DFT results

Q: What does DFT-HSE06 give for Nb<sub>2</sub>CeSr<sub>2</sub>N<sub>6</sub> (I4/mmm, #139)?
A: The calculated direct gap E<sub>g</sub>^dir is 1.89 eV, the calculated E<sub>gap</sub> with SO coupling is 1.61 eV, the density ρ is 6.01 g/cc and the E<sub>compound</sub> − E<sub>competing</sub> phases is -68 meV per atom.

Q: What does r²SCAN+rVV10 give for ordered GeTe<sub>0.25</sub>Se<sub>0.75</sub> (R3m, #160)?
A: The atomic volume is 24.4 Å^3/atom.

Q: What does DFT-r2SCAN give for the (101) surface of MnB4 (Pnnm)?
A: The molecular H<sub>2</sub>O adsorption energy (DFT, r2SCAN) is -0.31 eV.

Q: What does r²SCAN+rVV10 give for the FeHfP(210) surface (Pnma, #62) (treated as non-magnetic)?
A: The work function φ is 4.09 eV.

Task: estimate the DFT-r2SCAN result for Zn<sub>2</sub>Ta (P6<sub>3</sub>/mmc, #194).
Answer: modulus of elasticity in shear 105 GPa and elastic modulus (E) 261 GPa

Q: What does DFT-r2SCAN give for Ag<sub>4</sub>Pd<sub>36</sub>Ta<sub>8</sub>C (P4mm, #99) (treated as non-magnetic)?
A: The formation energy is -0.33 eV atom⁻¹.

Task: estimate the r²SCAN+rVV10 result for GaHf<sub>2</sub>SbP<sub>2</sub> (P-4m2, #115).
Answer: magnetization M 0.00 μB per atom

Task: estimate the the study of doping limits (r²SCAN+rVV10, against HSE06's band edges) result for K3OI (Pm-3m).
Answer: n-type Fermi-level limit below E<sub>C</sub> -0.38 eV and p-type pinning level E<sub>pin</sub> − E<sub>VBM</sub> -0.38 eV

Q: What does DFT-r2SCAN give for AgBO2 (Cc)?
A: The magnetization M is 0.00 μB per atom.

Task: estimate the DFT-r2SCAN result for LaMg4Ir (Pmma).
Answer: formation energy -0.34 eV atom⁻¹

Task: estimate the DD-r²SCANH with spin-orbit coupling result for ordered MgTe<sub>0.75</sub>S<sub>0.25</sub> (Pmm2, #25).
Answer: calculated E<sub>gap</sub> 3.29 eV

Task: estimate the DFT-r2SCAN result for Na5TbMo4O16 (I41/a).
Answer: modulus of elasticity in shear 24 GPa and elastic modulus (E) 63 GPa

Task: estimate the DFT-r2SCAN result for the Zr<sub>7</sub>N<sub>8</sub>(100) surface (Fm-3m, #225).
Answer: molecular H<sub>2</sub> adsorption energy (DFT, r2SCAN) -0.14 eV

Task: estimate the DFT-r2SCAN result for Mg7SnSb8F40 (P1).
Answer: atomic volume 14.1 Å^3/atom

Task: estimate the DFT-r2SCAN result for Ir<sub>2</sub>Ac (Fd-3m, #227).
Answer: particle elongation (Gibbs–Wulff construction) 1, flatness of the Wulff polyhedron 1, Wulff-shape surface energy Σγ_hkl A<sub>hkl</sub>/ΣA_hkl 1.487 J m-2, nanoparticle formation energy (size 5 nm) -0.389 eV atom⁻¹ and equilibrium crystal shape (ECS) sphericity Ψ 0.98

Task: estimate the DFT-r2SCAN result for Y<sub>8</sub>As<sub>3</sub>S<sub>4</sub> (C2/m, #12).
Answer: magnetization M 0.00 μB per atom